| Compound | Space group | System | Functional | Remark | CBM depth below vacuum [eV] |
|---|---|---|---|---|---|
| TiSn$_3$S$_3$Se$_5$ | Pm, monoclinic | ultrathin sheet, thickness of 2 layers | HSEsol+SOC | doubtful | 5.9 |
| ordered Sn$_{0.5}$Ge$_{0.5}$Te (010) surface | Cm, monoclinic | d$_{slab}$ = 4.3 Å | HISS | - | 3.8 |
| LuTlPo2 | R-3m | (11-20) surface, 6.6 Å film | WC | - | 3.7 |
| ordered GaSe$_{0.5}$S$_{0.5}$ | - | ultrathin sheet | HISS | - | 3.4 |
| Pb6S2SeTe3 | C2/m | (010) surface, 13.2 Å film | r2SCAN meta-GGA | - | 3.6 |
| Bi2Te2Se | P21/m | (100) surface, 12.3 Å film | HSE06 hybrid DFT | - | 4.5 |
| strontium selenite (100) surface | P2$_1$/m, monoclinic | d$_{slab}$ = 12.6 Å | HSE06 hybrid DFT | - | 0.7 |
| ordered PbS$_{0.25}$Se$_{0.75}$ (100) surface | P2$_1$/m, monoclinic | d$_{slab}$ = 8.6 Å | WC | - | 3.5 |
| K$_4$ZnSb$_2$ (11$\bar{2}$0) surface | R$\bar{3}$m, rhombohedral | d$_{slab}$ = 8.9 Å | HSE06 hybrid DFT | - | 2.5 |
| CoC4N2H4Cl2 | - | neutral C-on-Cl antisite in a sheet, 26-atom cell | DFT (PBEsol) | doubtful | 3.9 |
| CuBiO$_2$ (010) surface | C2/m, monoclinic | d$_{slab}$ = 3.6 Å | DFT (PBEsol) | - | 3.0 |
| K2W2O7 | P21/c | (010) surface, 6.9 Å film | HSE06 hybrid DFT | - | 2.6 |
| ordered NaCl$_{0.8}$Br$_{0.2}$ (010) surface | C2/m, monoclinic | d$_{slab}$ = 8.0 Å | HISS | - | 1.6 |
| K$_2$Sn$_3$Te$_5$ (100) surface | C2/m, monoclinic | d$_{slab}$ = 6.8 Å | BEEF-vdW | - | 3.6 |
| Na2TlAs | P21/m | (010) surface, 6.8 Å film | HISS+SOC | - | 2.9 |
| LaYBC$_2$ (100) surface | I4mm, tetragonal | d$_{slab}$ = 7.5 Å | HSE06 hybrid DFT | - | 3.6 |